Simulation summary

formula & symmetry & system & functional & remark & result \\
\hline
F2 adsorbed on bare θ-TaN(0001), ending in Ta & - & coverage 1.12 per nm², reacted: split into 2 × F (on Ta), 1 F-F bond opened & rev-vdW-DF2 & the surface is metastable, as it has a lower form & shortest interfacial F-Ta bond, adsorbate F to substrate Ta 2.19 angstrom \\
V_O–F complex near the a-SiO2/a-InGaZnO4 interface, model 2 & - & z = 0.5 Å into amorphous InGaZnO4, with z = 0 at interface 2 & hybrid DFT (HSE06) & one site in one model; the defect moves or rebonds away from this site; a lower structure may be missing; not checked against measurements & fluorine binding energy with respect to interstitial F 5.4 Å into amorphous SiO2 (positive = bound), Fermi level at the valence-band maximum of amorphous InGaZnO4 0.87 eV; F binding energy relative to interstitial F 5.4 Å into a-SiO2, positive if bound, EF at midgap of a-InGaZnO4 2.18 eV; EB, positive when bound, relative to interstitial F 5.4 Å deep in amorphous SiO2, EF = E_CBM of amorphous InGaZnO4 2.88 eV \\
4H-SiC (P63mc) doped with 7.6×10²⁰ cm⁻³ Sb (1.56% of the C sublattice) & - & periodically repeated neutral dopants, h site coordinated by 4 Si, r2SCAN lattice constants of the pristine host, site symmetry 3m, no SOC & HSE06 on r2SCAN geometries & not checked against measurements; another form is close in energy, and other methods may prefer it & ΔEC on doping, lowest sublevel of the split edge -0.424 eV; spectral weight of the lowest level of the split conduction band edge 23 %; doping-induced shift of the second-lowest level of the split conduction band edge -0.070 eV; fraction of conduction-band-edge spectral weight in the second lowest of the split levels 8 %; doping-induced shift of the third-lowest sublevel of the split conduction band edge 0.001 eV; spectral weight of the third-lowest level into which the conduction band edge splits 66 % \\
slab model of the orthorhombic Pca21 HfO2 (101) surface (free-standing, 6 cation layers) & - & polarized along c, with F⁻ adsorbates on the positive surface and fluorine substituted for oxygen on the negative, each at a coverage of 1 per 36 Å² & HSE06 on r2SCAN+rVV10 geometries & not checked against measurements & surface energy (mean of both faces, relative to the crystal and free HF and H2O at 0 K) 0.99 J/m2; total energy referenced to the monoclinic (P21/c) bulk crystal and isolated HF and H2O at T = 0 K 447.9 meV per cation; energy of the uncleaved crystal above the bulk monoclinic phase (space group P21/c) 72.4 meV per cation; reaction energy ΔEr of the bare film with HF, releasing H2O, per pair of charges placed on the faces (negative if exothermic) -4.243 eV; vacuum-level shift on going from the negatively to the positively polarised face -0.38 eV; change in ionization potential relative to the bare film (from the bulk VBM, averaged over both surfaces) 0.84 eV \\
β-Si3N4 (0001) surface with NH2 and NH densities of 6.0 and 6.0 nm⁻², respectively & - & reaction N-MoCl4* + N2H4 → N-MoCl3(NHNH2)* + HCl (co-reactant's ligand exchange; following N-H* + MoCl5 → N-MoCl4* + HCl; the grafted Mo is bonded to one N of the surface; one surface proton has also moved), periodic surface cell, 1.50 nm² & transition-state theory on RPBE//r2SCAN+rVV10 & r2SCAN+rVV10 missed its lab check on barriers; a lower path may exist; the products lie above the transition state; the saddle may be that of another motion & log rate (base 10, s⁻¹ per free site) with the gas at 1 Torr as the initial state, at 100 °C -6.2; log rate (base 10, s⁻¹ per free site) with the gas at 1 Torr as the initial state, at 200 °C -4.5; log rate (base 10, s⁻¹ per free site) with the gas at 1 Torr as the initial state, at 300 °C -3.4; log rate (base 10, s⁻¹ per free site) with the gas at 1 Torr as the initial state, at 400 °C -2.5; log10(k/s⁻¹) from the adsorbed state at 100 °C 1.5; log10(k/s⁻¹) from the adsorbed state at 200 °C 4.0 \\
otherwise H-saturated Si(001)(2×1) & - & reaction SiHCl3(g) → SiHCl2* + Cl* (dissociative adsorption; SiHCl2 goes to the Ge atom and Cl to the Si atom) at the two atoms of one dimer (bare Si and bare Ge), periodic surface cell, 2.36 nm² & HSE06-D3(BJ)//r2SCAN+rVV10 & r2SCAN+rVV10 missed its lab check on barriers & forward reaction barrier from the adsorbed state 0.21 eV; transition-state energy relative to the separated reactants -0.33 eV; reverse barrier height Eb,rev 2.07 eV; overall energy barrier (largest rise from any state to a later one) 0.21 eV \\
MnO + Cl⁺ + 2e⁻ channel in the electron ionization of gas-phase MnOCl & - & - & CCSD(T)//ωB97X-D3(BJ) & not checked against measurements & thermodynamic threshold energy at 0 K 16.62 eV \\
[Co(H2O)6]²⁺ + F⁻ = [CoF(H2O)5]⁺ + H2O in aqueous solution & - & - & ωB97M-V/SMD//B3LYP-D4 with 12 explicit outer waters & this method missed its lab check; the method's mean absolute error on like measurements is 1.8 log units & decadic logarithm of the complexation constant at 25 °C 3.7; standard Gibbs free energy of reaction at 25 °C -20.9 kJ/mol \\
CuAu-I Ga0.5Al0.5As & - & B_As center, ordered phase of the alloy & DD-RSH-CAM & may be too deep & (0/−) charge transition level above the VBM 0.37 eV; (0/−) charge transition level below the CBM 1.67 eV; (−/2−) charge transition level above the VBM 0.66 eV; (−/2−) charge transition level below the CBM 1.37 eV \\
dissociation of adsorbed CF2 into adsorbed CF and F on Cu(111) & - & - & rev-vdW-DF2 & not checked against measurements & reaction energy with each species adsorbed separately -0.32 eV \\
Heusler Cu2HfAl & Fm-3m, cubic & - & DFT (r2SCAN) & not checked against measurements & Fermi surface area (both spin channels included) 25.9 Å⁻²; mean Fermi velocity vF 8.20 ×10⁵ m/s; g(EF), electronic density of states per atom at the Fermi level 0.286 states/(eV atom) \\
hydroxylated α-quartz SiO2(0001) (9.7 geminal silanols/nm²) & - & ordered monolayer of the silanetriol C11H24O3Si (O-H* + R-Si(OH)3 → O-Si(OH)2R* + H2O, R = undec-10-enyl), 4.87 molecules/nm², 1 per cell & BEEF-vdW on rev-vdW-DF2 geometries & not checked against measurements; the silanes aren't cross-linked; includes a rearrangement of the surface & ΔE_rxn per molecule (vs uncoated surface + gas, negative if favourable) -0.66 eV \\